First-principles data

We ran PBEsol on HSE06 geometries on the (Hᵢ + Nᵢ) complex in aluminum nitride (charge -1, spin 1/2, about Cs symmetry, nucleus: Al with 5 N at 1.93 to 2.00 Å, 1.93 Å from the atom with the most spin) (remark: this charge is never the stable one; the isotropic part lacks core polarization) and found that its isotropic hyperfine parameter a for ²⁷Al is 2.49 MHz and its axial hyperfine coupling constant b of ²⁷Al with A∥ = a + 2b is 4.86 MHz.
We ran r²SCAN on HSE06 geometries on the (Ge_{Al} + V_{Al}) complex in corundum (alumina) (charge +1, spin 3/2, about C3 symmetry, nucleus: Al with 6 O at 1.82 to 2.00 Å, 1.93 Å from the atom with the most spin, mean of 3 alike) (remark: a state with opposed spins is lower; the ground state is unsure; the isotropic part lacks core polarization) and found that its isotropic hyperfine parameter a for ²⁷Al is -7.33 MHz and its axial hyperfine coupling constant b of ²⁷Al with A∥ = a + 2b is 0.39 MHz.